PBEsol on r2SCAN+rVV10 geometries predicts that a shorted capacitor of polar (Pca21) Hf0.5Zr0.5O2 (001) between W(110) electrodes (8 cation planes thick, ordered alloy, bcc W strained to fit the film, single domain, polarization counted from cubic fluorite, with Si in place of all the outermost cations at its top interface, polarized away from the top interface) (remark: not checked against measurements; an interface reacted) has a Δ(E_CBM − EF) at the top interface relative to the stoichiometric termination of 0.31 eV.

r²SCAN gives Sn at the Σ3 (111)[1-10] symmetric tilt grain boundary in bcc W (most stable site, one solute atom per 0.70 nm²) a shortest Sn-W distance from the solute of 2.92 Å, a Bader charge of solute Sn of 0.01 e and a Voronoi volume VV of solute Sn of 19.8 Å³.

HSE06 gives Co(Al) in α-aluminum(III) oxide in No. 167 (net magnetization 3 μB (q = -1), 2 μB (q = -2)) (remark: such barriers missed their lab check, and real ones can be far lower) a classical electron-capture energy barrier from the crossing of the configuration-coordinate curves, initial charge -1 of 0.02 eV and a ΔEb for e⁻ capture (Marcus), initial charge state -1 of 0.01 eV.

harmonic transition-state theory on r2SCAN+rVV10//rev-vdW-DF2 gives Mo((CH3)3CN)2(N(CH3)2)2* → Mo((CH3)3CN)2(CH3NCH2)(N(CH3)2)* + H* on Mo(110) at an Si precoverage of 14.3 nm⁻² (cell cross-section 1.75 nm^2) (remark: the same calculation in rev-vdW-DF2 missed its lab check on clean surfaces' barriers) a log10 of the reaction probability per incident gas molecule at 300 °C of -3.4.